r2SCAN run on underdense amorphous InGaZnO₄ of density 5.24 g/cm³, O atom (neighbours Ga at 1.83 Å (which has 3 O), Ga at 1.84 Å (4 O), Zn at 2.03 Å (4 O); 3.08 Å from the defect) at an O vacancy holding one H (charge 0; as H on metal; the missing O was bonded to 1 In, 1 Ga and 1 Zn; nearest metals In at 1.5 Å, Ga at 1.8 Å, Zn at 2.2 Å, Zn at 3.4 Å and Zn at 3.5 Å) (remark: not checked against measurements; a learned potential made the glass; this form is never the stable one in HSE06) finished: one-third of the trace of the ¹⁷O hyperfine tensor = -80.0 MHz, oxygen-17 principal hyperfine parameter A of smallest magnitude = -69.0 MHz, oxygen-17 principal hyperfine parameter A of intermediate magnitude = -70.0 MHz, ¹⁷O hyperfine coupling Azz (largest-magnitude principal value) = -101 MHz